{"compound": "4H-silicon carbide", "system": "pair made of substitutional F on the C site and substitutional Be on the Si site (F_C–Be_Si)", "method": "HSE06", "remark": "shallow levels aren't counted", "highest stable charge state q_max [e]": 1, "q_min (most negative stable charge) [e]": -1}